First-principles data

Rb4BaSi3O9 (Ama2) / r²SCAN / mean Bader charge (Rb) 0.86 e / mean Bader charge (Ba) 1.63 e / mean Bader charge (Si) 3.30 e / mean Bader charge (O) -1.66 e
PbCrIO6 (P312) / r²SCAN / mean Bader charge (Pb) 1.58 e / mean Bader charge (Cr) 1.88 e / mean Bader charge (I) 3.55 e / mean Bader charge (O) -1.17 e